Computed values

Within r2SCAN+rVV10, a copper substitutional on aluminum (CuAl) in AlSb is found to have a closest copper–antimony distance, charge state -1 of 2.52 Å and a displacement of Cu from the lattice site in charge state -1 of 0.01 Å.